Computed values

diamond (C), molybdenum substitutional (MoC), charge -1, spin 1/2, about D2d symmetry, nucleus: C with 4 C at 1.50 to 1.56 Å, 2.57 Å from the atom with the most spin, mean of 4 alike; hybrid DFT (HSE06); smallest-magnitude principal value of the ¹³C hyperfine tensor 45.5 MHz; ¹³C hyperfine principal value A_2 (intermediate in magnitude) 45.7 MHz; A(¹³C) principal value (largest in magnitude) 52.3 MHz; part of the ¹³C hyperfine constant a_iso due to core-electron spin polarization -1.02 MHz